First-principles data

indium gallium titanium antimonide (In₂Ga₃TiSb₆) (Pmm2) | PET-OMat-S (machine-learned potential) (remark: without LO-TO splitting) | ω_max(Γ) 243 1/cm
TiGeSi₂N₄O₂ (P1), [010] axis strained uniaxially by +2% | PET-OMAD-S (machine-learned potential) | strain-induced change in total energy 2.325 meV/atom | σ_uniaxial (tensile > 0) 2.897 GPa